## Pt4Cu3 (R3), neutral Pt vacancy (site 2 of 2), 28-atom cell
BEEF-vdW results
density of states within about 0.4 eV of the Fermi level: 0.792 states/eV per atom

## Au3Ag5In4 (P3m1), neutral In vacancy (site 3 of 4), 48-atom cell
DFT (r2SCAN) results
density of states within about 0.4 eV of the Fermi level: 0.288 states/eV per atom

## tetragonal CaPd₄Sn₂ (I4/mcm), copper-on-palladium substitution, 1/16 substitution
DFT-PBEsol results
density of states within about 0.4 eV of the Fermi level: 0.400 states/eV per atom

## orthorhombic ordered Ta₀.₅Nb₀.₅WCo₆ (Pmm2)
TM results
density of states within about 0.4 eV of the Fermi level: 0.768 states/eV per atom
spin polarisation near the Fermi level: -11.65 %
largest spin moment on one atom: 0.588 μB

## hexagonal MgIr₂ (P6₃/mmc)
hybrid DFT (HSE06) results
density of states within about 0.4 eV of the Fermi level: 0.547 states/eV per atom

## trigonal WMoCr (P3m1)
optB88-vdW results
density of states within about 0.4 eV of the Fermi level: 0.619 states/eV per atom

## monoclinic Zr₆N (C2/m), arsenic-on-nitrogen substitution, 1/4 substitution
hybrid DFT (HSE06) results
density of states within about 0.4 eV of the Fermi level: 0.583 states/eV per atom

## rhombohedral NiAl₆ (R3̄), neutral aluminum monovacancy, calculated in a cell of 63 atoms
DFT-PBEsol results
density of states within about 0.4 eV of the Fermi level: 0.385 states/eV per atom

## MgScAu4Al2 (R-3m), neutral Au vacancy (next to 4 Al, 6 Au, 1 Mg and 3 Sc), 32-atom cell
DFT (r2SCAN) results
density of states within about 0.4 eV of the Fermi level: 0.356 states/eV per atom

## AuGa2Se4 (P-42m), neutral Au vacancy, 28-atom cell
DFT (r2SCAN) results
density of states within about 0.4 eV of the Fermi level: 0.228 states/eV per atom

## TaAu5 (Amm2), neutral Au vacancy (site 3 of 5), 36-atom cell
hybrid DFT (HSE06) results
density of states within about 0.4 eV of the Fermi level: 0.406 states/eV per atom

## hexagonal NbAu₂ (P6/mmm), antimony-on-gold substitution, 1/18 substitution
DFT (r2SCAN) results
density of states within about 0.4 eV of the Fermi level: 0.588 states/eV per atom

## hexagonal ZrMn₆AlSn₅ (P6̄m2)
DFT (r2SCAN) results
density of states within about 0.4 eV of the Fermi level: 0.503 states/eV per atom
spin polarisation near the Fermi level: -18.05 %
largest spin moment on one atom: 2.633 μB

## monoclinic Ni₃Al₂AgCu₉ (Cm)
DFT (r2SCAN) results
density of states within about 0.4 eV of the Fermi level: 0.473 states/eV per atom
energy of mixing from NiAgCu3 and NiAlCu3 in the R3m structure: -8.832 meV/atom

## LaNiO2 (P4/mmm)
BEEF-vdW results
density of states within about 0.4 eV of the Fermi level: 0.283 states/eV per atom
spin polarisation near the Fermi level: -19.58 %
largest spin moment on one atom: 0.545 μB

## cubic IrCo₂Ga (F4̄3m), manganese-on-cobalt substitution (next to 4 Co and 4 Ir), with 25% manganese
mBEEF results
density of states within about 0.4 eV of the Fermi level: 0.452 states/eV per atom
spin polarisation near the Fermi level: -19.08 %
net spin moment of the cell: 9.349 μB
largest spin moment on one atom: 3.606 μB